1. Cd2TeSe in Cm, +1.5% uniaxial strain along [010]: DFT (r2SCAN) a-axis length 16.52 Å, length of lattice vector b 4.568 Å, unit cell dimension c 7.691 Å, density 5.574 g/cc, mean NN distance 2.714 Å, minimum first-shell distance around Cd 2.661 Å
2. monoclinic CrGa₄ in C2/m, #12: DFT (PBE) a-axis length 9.068 Å, length of lattice vector b 3.816 Å, unit cell dimension c 6.203 Å, density 6.814 g/cc, mean NN distance 2.707 Å, angle between the a and c axes of the conventional cell 131.3 degrees
3. monoclinic TiNiGe₂Si₂ in C2, #5, at p = 20 GPa: DFT (PBEsol) a-axis length 4.589 Å, length of lattice vector b 7.700 Å, unit cell dimension c 4.805 Å, density 6.822 g/cc, mean NN distance 2.484 Å, minimum first-shell distance around Ti 2.474 Å
4. rhombohedral Cs₄HgCdTe₂ in R3̄m, #166, ε_biax = -2% in the (0001) plane: DFT (PBE) a-axis length 6.330 Å, unit cell dimension c 31.99 Å, density 4.937 g/cc, mean NN distance 3.886 Å, minimum first-shell distance around Hg 3.885 Å, longest Hg–neighbour distance in the first coordination sphere 3.989 Å
5. orthorhombic Ta₂O₅ in Pmmn, #59, ε_biax = -1% in the (100) plane: DFT (PBE) a-axis length 3.900 Å, length of lattice vector b 12.99 Å, unit cell dimension c 3.866 Å, density 7.491 g/cc, mean NN distance 1.943 Å, minimum first-shell distance around O 1.907 Å [observed: unstrained Ta2O5 (α, tetragonal): density 8.53 g/cm³ (X-ray)]
6. BaSr3Pb4 in Cm: DFT (PBE) a-axis length 10.37 Å, length of lattice vector b 9.478 Å, unit cell dimension c 6.812 Å, density 6.590 g/cc, mean NN distance 3.348 Å, angle between the a and c axes of the conventional cell 112.3 degrees
7. monoclinic Sb₃GaP₄ in Cm, #8: DFT (PBEsol) (remark: doubtful) a-axis length 13.46 Å
8. monoclinic PtPdNi₂Si₄ in Pm, #6, ε_biax = +1.6% in the (001) plane: DFT (PBEsol) a-axis length 5.442 Å, length of lattice vector b 3.491 Å, unit cell dimension c 5.712 Å, density 8.128 g/cc, mean NN distance 2.347 Å, minimum first-shell distance around Ni 2.341 Å
9. cubic CoFe in Pm3̄m, #221: DFT (PBEsol) a-axis length 2.797 Å, density 8.707 g/cc, mean NN distance 2.423 Å [observed: a = 2.855 Å (CsCl type (B2)), density 8.23 g/cm³ (wairauite, calculated from X-ray cell)]
10. orthorhombic HfZr₂TiO₈ in Cmmm, #65: DFT (PBE) a-axis length 6.812 Å, length of lattice vector b 6.842 Å, unit cell dimension c 6.372 Å, density 6.002 g/cc, mean NN distance 2.036 Å
11. TmFe6Si6 in Cmcm: DFT (PBE) a-axis length 7.804 Å, length of lattice vector b 16.98 Å, unit cell dimension c 4.905 Å
12. orthorhombic Cs₂SnBr₃I₃ in Fmm2, #42, ε_biax = -1.2% in the (100) plane: DFT (PBE) a-axis length 11.76 Å, length of lattice vector b 11.57 Å, unit cell dimension c 11.63 Å, density 4.218 g/cc, mean NN distance 3.060 Å, minimum first-shell distance around Br 2.662 Å
13. Ba2LaRuO6 in P-1, -1% uniaxial strain along [100]: DFT (PBEsol) a-axis length 5.902 Å, length of lattice vector b 5.961 Å, unit cell dimension c 5.997 Å, density 6.642 g/cc, mean NN distance 2.145 Å, minimum first-shell distance around Ru 1.951 Å
14. monoclinic Nd₂Fe₁₄Ga₃C₂ in C2/m, #12: DFT (PBE) a-axis length 9.787 Å, length of lattice vector b 8.719 Å, unit cell dimension c 6.521 Å, angle between the a and c axes of the conventional cell 98.20 degrees
15. ZrPtGe2 in Pmn21, +2.4% biaxial strain in the (010) plane: DFT (PBEsol) a-axis length 4.171 Å, length of lattice vector b 5.977 Å, unit cell dimension c 5.675 Å, density 10.13 g/cc, mean NN distance 2.609 Å, minimum first-shell distance around Zr 2.765 Å
16. trigonal CoZnO₂ in P3m1, #156: DFT (PBEsol) a-axis length 3.187 Å, unit cell dimension c 15.65 Å, density 5.657 g/cc, mean NN distance 1.947 Å, shortest interatomic distance involving Co 1.922 Å
17. In3GaN4 in C2/m, +1.6% biaxial strain in the (001) plane: DFT (PBEsol) a-axis length 10.34 Å, length of lattice vector b 4.656 Å, unit cell dimension c 8.994 Å, density 8.082 g/cc, mean NN distance 2.187 Å, minimum first-shell distance around Ga 2.088 Å
18. rhombohedral NiCu₄Al₂ in R3m, #160: DFT (PBE) a-axis length 2.683 Å, unit cell dimension c 42.93 Å, density 6.830 g/cc, mean NN distance 2.542 Å, minimum first-shell distance around Ni 2.458 Å, longest Ni–neighbour distance in the first coordination sphere 2.683 Å
19. trigonal Pt₂NiCuAl₅ in P3m1, #156, at p = 1.5 GPa: DFT (PBEsol) a-axis length 4.023 Å, unit cell dimension c 10.23 Å, density 7.497 g/cc, mean NN distance 2.450 Å, minimum first-shell distance around Ni 2.373 Å, longest Ni–neighbour distance in the first coordination sphere 2.940 Å
20. monoclinic Ba₆Y₂Fe₄O₁₅ in C2, #5: PBE+U a-axis length 18.51 Å, length of lattice vector b 6.044 Å, unit cell dimension c 8.143 Å, angle between the a and c axes of the conventional cell 91.10 degrees
21. GaSe in P63/mmc, +3% biaxial strain in the (11-20) plane: DFT (PBE) a-axis length 3.907 Å, unit cell dimension c 6.970 Å, density 5.492 g/cc, mean NN distance 2.816 Å, minimum first-shell distance around Ga 2.816 Å, longest Ga–neighbour distance in the first coordination sphere 2.858 Å [observed: unstrained GaSe (hexagonal, P63/mmc): density 5.03 g/cm³]
22. A7 Sb: DFT (PBEsol) a-axis length 4.324 Å, unit cell dimension c 11.04 Å, density 6.784 g/cc, mean NN distance 2.933 Å, minimum first-shell distance around Sb 2.933 Å, longest Sb–neighbour distance in the first coordination sphere 3.289 Å [observed: a = 4.299, c = 11.25 Å (trigonal, hexagonal axes), density 6.68 g/cm³ (α)]
23. villiaumite (NaF), ε_biax = +1.5% in the (111) plane: DFT (PBEsol) a-axis length 4.658 Å, density 2.761 g/cc, mean NN distance 2.329 Å, minimum first-shell distance around Na 2.329 Å, longest Na–neighbour distance in the first coordination sphere 2.329 Å, strain along the (111) plane normal -1.085 % [observed: unstrained NaF (Fm-3m): density 2.79 g/cm³ (293 K); unstrained NaF (rock salt, Fm-3m): a = 4.615 Å (X-ray diffraction)]
24. orthorhombic MnOTe in Imm2, #44, ε_biax = -1% in the (001) plane: DFT (PBEsol) a-axis length 6.811 Å, length of lattice vector b 6.811 Å, unit cell dimension c 9.657 Å, density 5.887 g/cc, mean NN distance 2.158 Å, minimum first-shell distance around Te 2.657 Å [observed: unstrained MnOTe (phase not stated): density 5.08 g/cm³ (powder)]
25. trigonal W₂MoO₉ in P3̄m1, #164: DFT (PBEsol) a-axis length 5.377 Å, unit cell dimension c 6.585 Å, density 6.119 g/cc, mean NN distance 1.899 Å
26. monoclinic TiSn₂PtS₈ in P2/m, #10, -2.25% uniaxial deformation along [100]: PBE+D3(BJ) a-axis length 6.125 Å, length of lattice vector b 3.591 Å, unit cell dimension c 10.95 Å, density 5.082 g/cc, mean NN distance 2.444 Å, minimum first-shell distance around Pt 2.392 Å
27. monoclinic InGaPAs in Cm, #8: DFT (PBEsol) a-axis length 21.23 Å, length of lattice vector b 4.076 Å, unit cell dimension c 7.065 Å, density 5.019 g/cc, mean NN distance 2.435 Å, angle between the a and c axes of the conventional cell 109.4 degrees
28. CuGaCl4 in Cmmm: DFT (PBEsol) a-axis length 7.852 Å, unit cell dimension c 3.516 Å, density 3.719 g/cc, mean NN distance 2.375 Å, minimum first-shell distance around Cu 2.352 Å, longest Cu–neighbour distance in the first coordination sphere 2.352 Å
29. monoclinic Cd₃ZnS₃Se in Pm, #6, +1.5% uniaxial deformation along [010]: DFT (r2SCAN) a-axis length 6.697 Å, length of lattice vector b 4.181 Å, unit cell dimension c 7.094 Å, density 4.830 g/cc, mean NN distance 2.458 Å, minimum first-shell distance around Cd 2.536 Å
30. rhombohedral Li₇NbO₆ in R3, #146: DFT (PBEsol) a-axis length 5.527 Å, unit cell dimension c 14.53 Å, density 3.078 g/cc, mean NN distance 1.921 Å
31. orthorhombic Ni₂GeSi in Pmc2₁, #26: DFT (PBE) a-axis length 3.450 Å, length of lattice vector b 5.733 Å, unit cell dimension c 5.252 Å, density 6.974 g/cc, mean NN distance 2.318 Å, minimum first-shell distance around Si 2.290 Å
32. orthorhombic BN in Fmm2, #42, +2.4% uniaxial deformation along [100]: rev-vdW-DF2 a-axis length 2.573 Å, length of lattice vector b 6.533 Å, unit cell dimension c 4.322 Å, density 2.269 g/cc, mean NN distance 1.449 Å, minimum first-shell distance around N 1.449 Å [observed: unstrained BN (phase not stated): density 2.25 g/cm³ (ceramic, 0 to 5% porosity)]